Compound, Theory, net change in energy since the start [eV]
"Si: the Si(001) surface with 1 B and 2 Ga added, structure d6ef7f", PBEsol, -2.41